First-principles data

| Crystal | Symmetry | System | Functional | Remark | Result |
|---|---|---|---|---|---|
| ordered PbHf0.5Ti0.5O3 | P4/mmm, #123 | - | PBE | - | theoretical band gap 2.34 eV |
| Ca3TiCBi2 | P-6m2 | - | PBE | - | volume 26.2 Å³/atom |
| ordered LiZn0.5Cd0.5P | P-4m2, #115 | +2% uniaxial strain parallel to [100] | CHGNet 0.3.0 (machine-learned potential) | without LO-TO splitting | top optical phonon 293 cm-1 |
| In5AlN6 | P31m | - | HSE03 | - | theoretical band gap 0.97 eV |